{"compound": "BaCaAu4", "space_group": "P6/mmm", "method": "r2SCAN", "plasma frequency [eV]": 4.48, "rms Fermi velocity [×10⁵ m/s]": 8.15, "resistivity times mean free path [×10⁻¹⁶ Ω m²]": 20.8, "lowest plasma frequency [eV]": 3.07, "highest plasma frequency [eV]": 5.04, "resistivity times mean free path along best axis [×10⁻¹⁶ Ω m²]": 16.7}
{"compound": "Sc3CrMn8", "space_group": "P1", "method": "r2SCAN", "plasma frequency [eV]": 0.90, "rms Fermi velocity [×10⁵ m/s]": 0.87, "resistivity times mean free path [×10⁻¹⁶ Ω m²]": 56.9, "lowest plasma frequency [eV]": 0.82, "highest plasma frequency [eV]": 0.99, "resistivity times mean free path along best axis [×10⁻¹⁶ Ω m²]": 47.2}
{"compound": "BaPd3Si", "space_group": "Imma", "method": "r2SCAN", "plasma frequency [eV]": 3.35, "rms Fermi velocity [×10⁵ m/s]": 4.60, "resistivity times mean free path [×10⁻¹⁶ Ω m²]": 21.9, "lowest plasma frequency [eV]": 3.20, "highest plasma frequency [eV]": 3.56, "resistivity times mean free path along best axis [×10⁻¹⁶ Ω m²]": 18.4}
{"compound": "Y5SiSe4", "space_group": "I4/m", "method": "r2SCAN", "plasma frequency [eV]": 4.49, "rms Fermi velocity [×10⁵ m/s]": 7.04, "resistivity times mean free path [×10⁻¹⁶ Ω m²]": 17.8, "lowest plasma frequency [eV]": 4.23, "highest plasma frequency [eV]": 4.97, "resistivity times mean free path along best axis [×10⁻¹⁶ Ω m²]": 15.2}
{"compound": "VNiPt3", "space_group": "C2/c", "method": "r2SCAN", "plasma frequency [eV]": 2.56, "rms Fermi velocity [×10⁵ m/s]": 1.83, "resistivity times mean free path [×10⁻¹⁶ Ω m²]": 15.8, "lowest plasma frequency [eV]": 1.92, "highest plasma frequency [eV]": 3.33, "resistivity times mean free path along best axis [×10⁻¹⁶ Ω m²]": 10.6}
{"compound": "TiRh2Ir", "space_group": "P4/mmm", "method": "r2SCAN", "plasma frequency [eV]": 6.15, "rms Fermi velocity [×10⁵ m/s]": 5.44, "resistivity times mean free path [×10⁻¹⁶ Ω m²]": 7.51, "lowest plasma frequency [eV]": 5.91, "highest plasma frequency [eV]": 6.60, "resistivity times mean free path along best axis [×10⁻¹⁶ Ω m²]": 6.65}
{"compound": "BaMg2PtGe", "space_group": "I4mm", "method": "r2SCAN", "plasma frequency [eV]": 3.89, "rms Fermi velocity [×10⁵ m/s]": 5.41, "resistivity times mean free path [×10⁻¹⁶ Ω m²]": 21.6, "lowest plasma frequency [eV]": 2.93, "highest plasma frequency [eV]": 5.30, "resistivity times mean free path along best axis [×10⁻¹⁶ Ω m²]": 14.9}
{"compound": "Sc6SnSe5", "space_group": "C2/m", "method": "r2SCAN", "plasma frequency [eV]": 3.98, "rms Fermi velocity [×10⁵ m/s]": 5.01, "resistivity times mean free path [×10⁻¹⁶ Ω m²]": 16.5, "lowest plasma frequency [eV]": 3.80, "highest plasma frequency [eV]": 4.23, "resistivity times mean free path along best axis [×10⁻¹⁶ Ω m²]": 14.9}
{"compound": "ScAg7Zn5", "space_group": "Imm2", "method": "r2SCAN", "plasma frequency [eV]": 4.97, "rms Fermi velocity [×10⁵ m/s]": 6.25, "resistivity times mean free path [×10⁻¹⁶ Ω m²]": 13.4, "lowest plasma frequency [eV]": 4.60, "highest plasma frequency [eV]": 5.46, "resistivity times mean free path along best axis [×10⁻¹⁶ Ω m²]": 11.6}
{"compound": "FeCo2", "space_group": "Cmcm", "method": "r2SCAN", "plasma frequency [eV]": 7.31, "rms Fermi velocity [×10⁵ m/s]": 5.80, "resistivity times mean free path [×10⁻¹⁶ Ω m²]": 6.98, "lowest plasma frequency [eV]": 7.15, "highest plasma frequency [eV]": 7.55, "resistivity times mean free path along best axis [×10⁻¹⁶ Ω m²]": 6.40}
{"compound": "SrCoGa2", "space_group": "Cmcm", "method": "r2SCAN", "plasma frequency [eV]": 2.87, "rms Fermi velocity [×10⁵ m/s]": 3.61, "resistivity times mean free path [×10⁻¹⁶ Ω m²]": 24.7, "lowest plasma frequency [eV]": 1.92, "highest plasma frequency [eV]": 3.90, "resistivity times mean free path along best axis [×10⁻¹⁶ Ω m²]": 14.0}
{"compound": "Mg2IrIn", "space_group": "I-4m2", "method": "r2SCAN", "plasma frequency [eV]": 5.17, "rms Fermi velocity [×10⁵ m/s]": 7.25, "resistivity times mean free path [×10⁻¹⁶ Ω m²]": 13.7, "lowest plasma frequency [eV]": 4.45, "highest plasma frequency [eV]": 5.49, "resistivity times mean free path along best axis [×10⁻¹⁶ Ω m²]": 12.7}
{"compound": "BaCaSn4", "space_group": "F-43m", "method": "r2SCAN", "plasma frequency [eV]": 1.58, "rms Fermi velocity [×10⁵ m/s]": 5.55, "resistivity times mean free path [×10⁻¹⁶ Ω m²]": 119}
{"compound": "C49 hafnium digermanide", "method": "r2SCAN", "plasma frequency [eV]": 3.82, "rms Fermi velocity [×10⁵ m/s]": 6.12, "resistivity times mean free path [×10⁻¹⁶ Ω m²]": 22.8, "lowest plasma frequency [eV]": 2.46, "highest plasma frequency [eV]": 4.43, "resistivity times mean free path along best axis [×10⁻¹⁶ Ω m²]": 16.7}
{"compound": "Y6PdP2Se3", "space_group": "C2/m", "method": "r2SCAN", "plasma frequency [eV]": 2.58, "rms Fermi velocity [×10⁵ m/s]": 3.59, "resistivity times mean free path [×10⁻¹⁶ Ω m²]": 28.7, "lowest plasma frequency [eV]": 2.13, "highest plasma frequency [eV]": 2.96, "resistivity times mean free path along best axis [×10⁻¹⁶ Ω m²]": 24.4}
{"compound": "Ti6Fe5Cu", "space_group": "Immm", "method": "r2SCAN", "plasma frequency [eV]": 4.08, "rms Fermi velocity [×10⁵ m/s]": 3.41, "resistivity times mean free path [×10⁻¹⁶ Ω m²]": 11.9, "lowest plasma frequency [eV]": 3.80, "highest plasma frequency [eV]": 4.54, "resistivity times mean free path along best axis [×10⁻¹⁶ Ω m²]": 9.85}
{"compound": "Nb5Ru6Cu", "space_group": "Immm", "method": "r2SCAN", "plasma frequency [eV]": 2.66, "rms Fermi velocity [×10⁵ m/s]": 2.46, "resistivity times mean free path [×10⁻¹⁶ Ω m²]": 20.4, "lowest plasma frequency [eV]": 2.41, "highest plasma frequency [eV]": 3.00, "resistivity times mean free path along best axis [×10⁻¹⁶ Ω m²]": 15.7}
{"compound": "Ti2Ga3Al3", "space_group": "Pmmm", "method": "r2SCAN", "plasma frequency [eV]": 5.48, "rms Fermi velocity [×10⁵ m/s]": 5.70, "resistivity times mean free path [×10⁻¹⁶ Ω m²]": 10.7, "lowest plasma frequency [eV]": 5.26, "highest plasma frequency [eV]": 5.71, "resistivity times mean free path along best axis [×10⁻¹⁶ Ω m²]": 10.4}
{"compound": "TaGa3", "space_group": "Imm2", "method": "r2SCAN", "plasma frequency [eV]": 6.51, "rms Fermi velocity [×10⁵ m/s]": 8.23, "resistivity times mean free path [×10⁻¹⁶ Ω m²]": 10.5, "lowest plasma frequency [eV]": 5.84, "highest plasma frequency [eV]": 6.88, "resistivity times mean free path along best axis [×10⁻¹⁶ Ω m²]": 8.71}
{"compound": "Mg8Pt2Si", "space_group": "Immm", "method": "r2SCAN", "plasma frequency [eV]": 4.90, "rms Fermi velocity [×10⁵ m/s]": 6.98, "resistivity times mean free path [×10⁻¹⁶ Ω m²]": 15.4, "lowest plasma frequency [eV]": 4.43, "highest plasma frequency [eV]": 5.53, "resistivity times mean free path along best axis [×10⁻¹⁶ Ω m²]": 11.9}
{"compound": "MnGaB", "space_group": "Cmmm", "method": "r2SCAN", "plasma frequency [eV]": 3.29, "rms Fermi velocity [×10⁵ m/s]": 4.22, "resistivity times mean free path [×10⁻¹⁶ Ω m²]": 20.4, "lowest plasma frequency [eV]": 1.34, "highest plasma frequency [eV]": 4.12, "resistivity times mean free path along best axis [×10⁻¹⁶ Ω m²]": 13.2}
{"compound": "La2MgZn4Al3", "space_group": "P-4m2", "method": "r2SCAN", "plasma frequency [eV]": 4.49, "rms Fermi velocity [×10⁵ m/s]": 6.70, "resistivity times mean free path [×10⁻¹⁶ Ω m²]": 16.9, "lowest plasma frequency [eV]": 3.74, "highest plasma frequency [eV]": 4.82, "resistivity times mean free path along best axis [×10⁻¹⁶ Ω m²]": 14.6}
{"compound": "Ni4AlGe3", "space_group": "Cm", "method": "r2SCAN", "plasma frequency [eV]": 4.84, "rms Fermi velocity [×10⁵ m/s]": 5.10, "resistivity times mean free path [×10⁻¹⁶ Ω m²]": 11.4, "lowest plasma frequency [eV]": 3.71, "highest plasma frequency [eV]": 6.22, "resistivity times mean free path along best axis [×10⁻¹⁶ Ω m²]": 7.79}
{"compound": "W3Mo", "space_group": "P4/mmm", "method": "r2SCAN", "plasma frequency [eV]": 7.45, "rms Fermi velocity [×10⁵ m/s]": 8.96, "resistivity times mean free path [×10⁻¹⁶ Ω m²]": 8.30, "lowest plasma frequency [eV]": 7.43, "highest plasma frequency [eV]": 7.48, "resistivity times mean free path along best axis [×10⁻¹⁶ Ω m²]": 8.27}